{"compound": "TaTiPN", "space_group": "I4̄m2, tetragonal", "method": "r2SCAN+rVV10", "density of states within about 0.4 eV of the Fermi energy [states/eV per atom]": 0.606}
{"compound": "HfSSe", "space_group": "P3m1, trigonal", "system": "freestanding sheet, 2-layer slab", "method": "PBE+D3(BJ)", "ionization potential (IP) [eV]": 5.68}
{"compound": "B20 NiSi", "system": "copper replacing nickel (CuNi), with 12.5% copper", "method": "r²SCAN", "density of states within about 0.4 eV of the Fermi energy [states/eV per atom]": 0.372}
{"compound": "Mg3Cd2BeZn2S8", "space_group": "Cmm2", "method": "TPSS", "remark": "doubtful: it includes the strain energy of another functional's geometry", "mixing energy relative to Mg₃Cd₂Zn₃S₈ and Mg₃Cd₂Be₃S₈ in the Cmm2 structure [meV/atom]": -5.522}
{"compound": "ZnCd₃Te₄", "space_group": "P4̄3m, cubic", "method": "PET-OMat-S (machine-learned potential)", "average volume per atom [Å³/atom]": 34.6}
{"compound": "CoCuAl(110) surface", "space_group": "F4̄3m, cubic", "system": "t_film = 5.8 Å", "method": "PBEsol", "surface energy γ [J m-2]": 1.51}
{"compound": "MgZnCl4", "space_group": "P-4m2", "system": "Se substituting for Cl (next to 2 Zn), 12.5% Se", "method": "LDA", "total magnetic moment per cell [μ_B]": 1, "maximum spin magnetic moment on a single atom [μ_B]": 0.410}
{"compound": "2H-WSSe", "system": "freestanding sheet, 2-layer slab", "method": "PBE+D3(BJ)", "remark": "doubtful", "conduction band minimum below the vacuum level [eV]": 3.29}
{"compound": "Ca₂AsH", "space_group": "P4/mmm, tetragonal", "system": "phosphorus replacing arsenic (PAs), substitution level 1/8", "method": "HSEsol", "calculated energy gap between occupied and unoccupied states [eV]": 0.108}
{"compound": "CsCl-type FeRh(110) surface", "system": "t_film = 12.6 Å", "method": "PBEsol", "average nearest-neighbor distance ⟨d_NN⟩ [Å]": 2.539, "slab thickness d between the centres of the outermost atoms [Å]": 10.60, "shortest interatomic contact [Å]": 2.478}
{"compound": "WTe2", "system": "Nb substituting for W in a sheet, 1 in 12", "method": "PBEsol", "lattice constant a [Å]": 3.497, "thickness between the outermost atoms [Å]": 3.668, "mean distance between the dopant and its 6 nearest neighbours [Å]": 2.751, "relative variation of the area per atom [%]": 0.490}
{"compound": "Cr₂SbBr₂I", "space_group": "Pmm2, orthorhombic", "system": "freestanding sheet, 2-layer slab", "method": "r²SCAN", "remark": "doubtful", "E_vac − E_F [eV]": 5.55}
{"compound": "KBa₃", "space_group": "P6₃/mmc, hexagonal", "method": "RPBE", "E_f [eV per atom]": 0.21}
{"compound": "zinc blende SiGe(110) surface", "system": "slab thickness 11.8 Å, H-passivated", "measured": "Si0.5Ge0.5 (alloy, amorphous): optical gap 1.43 eV (film, hydrogenated a-Si,Ge:H, about 50 at.% Ge, magnetron sputtered, Tauc plot)", "method": "r²SCAN", "calculated band-gap energy [eV]": 1.21}
{"compound": "zinc-blende ZnSe", "space_group": "F-43m", "system": "(110) surface, 10.0 Å film", "measured": "surface energy 0.6 J/m² ((110) face, fracture energy, fracture experiments)", "method": "PBE", "surface energy γ [J m-2]": 0.32}
{"compound": "white tin (Sn)", "system": "(100) face, t_film = 11.7 Å", "method": "PBEsol", "average nearest-neighbor distance ⟨d_NN⟩ [Å]": 2.971, "slab thickness d between the centres of the outermost atoms [Å]": 8.835, "shortest interatomic contact [Å]": 2.971}
{"compound": "WC-type NbN", "system": "neutral missing niobium atom (VNb), supercell of 36 atoms, under niobium-rich conditions", "method": "r²SCAN", "ΔE_f [eV]": 3.77}
{"compound": "ZrHf2TaNbN5", "space_group": "Imm2", "method": "PBEsol", "density of states within about 0.4 eV of the Fermi energy [states/eV per atom]": 0.380}
{"compound": "Ba2TeS5", "space_group": "Cmm2", "method": "r²SCAN", "highest Gamma-point phonon wavenumber of the calculated cell [cm⁻¹]": 443.3}
{"compound": "WMoSe₃Te", "space_group": "P3m1, trigonal", "method": "rev-vdW-DF2", "calculated widest gap in the density of states around E_F [eV]": 0.700, "calculated energy gap between occupied and unoccupied states [eV]": 0.700}
{"compound": "TiW₄(0001) surface", "space_group": "R3̄m, rhombohedral", "system": "t_film = 13.8 Å", "method": "WC", "calculated band-gap energy [eV]": 0.00}
{"compound": "MnFePdNi(110) surface", "space_group": "P4mm, tetragonal", "system": "t_film = 5.7 Å", "method": "optB88-vdW", "total magnetic moment per atom [Bohr magnetons per atom]": 1.96}
{"compound": "SnPtS2Se2", "space_group": "Pm", "system": "sheet, 2 layers", "method": "PBE+D3(BJ)", "average nearest-neighbor distance ⟨d_NN⟩ [Å]": 2.478, "thickness between the outermost atoms [Å]": 8.323, "average layer-to-layer distance [Å]": 5.397}
{"compound": "YLuSi₂O₇", "space_group": "C2, monoclinic", "system": "nitrogen replacing oxygen (NO) (site 3 of 4), with 7.14% nitrogen", "method": "PBE", "lattice constant a [Å]": 6.862, "unit-cell edge length b [Å]": 8.947, "lattice constant c [Å]": 4.778, "mean distance between the dopant and its 2 nearest neighbours [Å]": 1.714, "lattice volume change on a per-atom basis [%]": 0.782}
{"compound": "6R-CaSi₂", "system": "aluminum replacing silicon (AlSi) (site 2 of 2), substitution level 1/16", "method": "r²SCAN", "density of states within about 0.4 eV of the Fermi energy [states/eV per atom]": 0.178}
{"compound": "Li4S3O", "space_group": "P3m1", "method": "PBEsol", "m_e* [mₑ]": 0.53}
{"compound": "hexagonal Na₃Sb(0001) surface", "system": "t_film = 14.3 Å", "method": "PBE", "surface energy γ [J m-2]": 0.26}
{"compound": "Y₂ScGaN₄", "space_group": "R3m, rhombohedral", "system": "lead replacing gallium (PbGa), substitution level 1/4", "method": "LDA", "remark": "doubtful: it includes the strain energy of another functional's geometry", "energy of substitution [eV]": 2.52}
{"compound": "PbSiO₄(100) surface", "space_group": "Pmn2₁, orthorhombic", "system": "t_film = 6.0 Å", "method": "HSE06@PBE", "calculated band-gap energy [eV]": 1.75}
{"compound": "Ge₃Si", "space_group": "P1̄, triclinic", "system": "neutral interstitial hydrogen atom (Hᵢ), 32-atom simulation cell", "method": "HSE03", "remark": "doubtful: differences from other cells or methods may come from unequal k-meshes, smearings or other settings", "total magnetic moment per cell [μ_B]": 0.000, "maximum spin magnetic moment on a single atom [μ_B]": 0.000}
{"compound": "In3AsSb2", "space_group": "P3m1", "system": "Pb substituting for In (next to 3 As and 1 Sb), 8.33% Pb", "method": "PBE", "density of states within about 0.4 eV of the Fermi energy [states/eV per atom]": 0.120}
{"compound": "ZrCoNiSi2", "space_group": "I-4m2", "method": "LDA", "remark": "doubtful: it includes the strain energy of another functional's geometry", "E_f [eV per atom]": -0.84}